Computed values

- HF-covered hydroxylated anatase TiO2(001) (terminal OH density 4.7 nm⁻², HF coverage 6.2 nm⁻²), removal of one surface atom as TiF4(g), A = 1.28 nm² per surface cell: RPBE//r2SCAN+rVV10 (remark: not checked against measurements; a rebuilt layer, which a real surface needn't reach; an upper bound) energy cost of removal at the easiest site found, with any ligands abstracted from the surface 1.11 eV